In-Ga-O in the amorphous phase (In:Ga at. ratio 1:5), Ga atom (neighbours O at 1.90, 1.90, 1.91, 1.99 and 2.09 Å; nearest metal Ga at 2.92 Å; 4.23 Å from the defect) at an O vacancy holding one H (charge 0; as H on metal; the missing O was bonded to 4 Ga; nearest metals Ga at 1.9 Å, Ga at 2.1 Å, Ga at 2.5 Å, Ga at 2.5 Å and Ga at 2.6 Å)
functional: HSE06 on r2SCAN geometries
remark: not checked against measurements; a learned potential made the glass; it may ionize in a larger cell; this method's Ga and In couplings were 30 to 70% too small in two measured radicals; the isotropic part lacks core polarization; this form is never the stable one in HSE06
⁶⁹Ga Fermi-contact hyperfine constant: 187 MHz
smallest-magnitude principal value of the ⁶⁹Ga hyperfine tensor: 183 MHz
⁶⁹Ga hyperfine tensor eigenvalue of second-largest magnitude: 183 MHz
largest-magnitude principal value of the ⁶⁹Ga hyperfine tensor: 196 MHz

amorphous oxide with a metal composition of In:Ga:Zn = 1:2:1, metal with the most spin at an O vacancy (charge +1)
functional: LAK on r2SCAN geometries
remark: not checked against measurements; a learned potential made the glass; the isotropic part lacks core polarization; such forms are almost never the stable ones; some sites aren't minima in HSE06
mean signed A<sub>iso</sub> of ⁶⁹Ga over 25 sites where that is Ga: 2144 MHz
minimum isotropic ⁶⁹Ga HFC over 25 sites where that is Ga: 739 MHz
highest ⁶⁹Ga Fermi-contact hyperfine coupling across 25 sites where that is Ga: 3916 MHz
1σ of the isotropic ⁶⁹Ga HFC over 25 sites where that metal is Ga: 998 MHz